{"compound": "aqueous Si-O scission with HF₂⁻ as the etching species (SiF₃-OSiH₃ cluster for SiO₂)", "system": "6 extra explicit H2O, [etchant] = 1 M, associative pathway", "method": "LC-ωPBE-D3(BJ)/SMD//B3LYP-D4", "remark": "this method missed its lab check", "ΔG of the reactant complex vs. separated reactants (25 °C) [kJ/mol]": 25.4, "Gibbs free energy of the first transition state (Si-F bond formation and H transfer) relative to the separated reactants at 25 °C [kJ/mol]": 31.8, "G_rel of the 1st intermediate (adduct, T = 25 °C, referenced to separated reactants) [kJ/mol]": -23.0, "ΔG(TS2, Si–F formation + H transfer) vs. separated reactants at 25 °C [kJ/mol]": -2.8, "G(INT2, adduct) − G(separated reactants) at 25 °C [kJ/mol]": -33.7, "G_rel of the 3rd intermediate (adduct, T = 25 °C, zero at isolated reactants) [kJ/mol]": -39.0}
{"compound": "the aqueous cleavage of the Cd-S bond of Cd(OH)(H2O)2-SH (a cluster model of CdS) by HCl", "system": "3 further explicit waters, etchant at 1 mol/L, its parts already together, a path on which the metal first binds the new group", "method": "PBE0-D3(BJ)/SMD//B3LYP-D4", "remark": "this method missed its lab check; includes the metal's uptake of water; the metal may hold too few waters", "ΔG of the reactant complex vs. separated reactants (25 °C) [kJ/mol]": -68.3, "Gibbs free energy of the first transition state (Cd-Cl bond formation) relative to the separated reactants at 25 °C [kJ/mol]": -59.7, "Gibbs free energy of the intermediate (bond intact, new non-water ligand on the metal) relative to the separated reactants at 25 °C [kJ/mol]": -89.7, "G(TS2) − G(separated reactants) for the Cd–S bond-breaking step at 25 °C [kJ/mol]": -22.3, "G(product complex) − G(separated reactants) at 25 °C [kJ/mol]": -29.9}
{"compound": "the aqueous cleavage of the Si-O bond of Si(OH)3-OSi(NH2)3 (a cluster model of silicon oxynitride) by acid hydrolysis with H3O⁺", "system": "3 further explicit waters, etchant at 1 mol/L, associative path", "method": "r2SCAN-D4/SMD//B3LYP-D4", "remark": "this method missed its lab check", "ΔG of the reactant complex vs. separated reactants (25 °C) [kJ/mol]": -28.8, "ΔG_TS1 vs. isolated reactants (Si–O bond making plus 2 H transfers, T = 25 °C) [kJ/mol]": 35.4, "Gibbs free energy of the intermediate (adduct) relative to the separated reactants at 25 °C [kJ/mol]": 25.7, "G(TS2) − G(separated reactants) for the Si–O bond-breaking step at 25 °C [kJ/mol]": 67.9, "G(product complex) − G(separated reactants) at 25 °C [kJ/mol]": -10.1}
{"compound": "wet-etch reaction in which aqueous HF₂⁻ breaks the Si-Si bond of silicon modeled as a SiH₂(SiH₃)-SiH₃ cluster", "system": "1 extra explicit H2O, 1 M etchant, associative mechanism", "method": "r2SCAN-D4/SMD//B3LYP-D4", "remark": "this method missed its lab check; with so few waters the separated reactants lie too high, so the etchant seems too reactive", "ΔG of the reactant complex vs. separated reactants (25 °C) [kJ/mol]": 32.8, "Gibbs free energy of the first transition state (Si-F bond formation) relative to the separated reactants at 25 °C [kJ/mol]": 65.1, "Gibbs free energy of the intermediate (adduct) relative to the separated reactants at 25 °C [kJ/mol]": 61.7, "ΔG(TS2) vs. separated reactants (Si–Si cleavage, 2 H transfers, 25 °C) [kJ/mol]": 101.7, "G(product complex) − G(separated reactants) at 25 °C [kJ/mol]": -53.2}